DFT results

r²SCAN predicts that Si: the Si(001) surface with 4 Cl added and 2 Si removed, structure d32b6b has a total energy change from the initial state of -0.68 eV.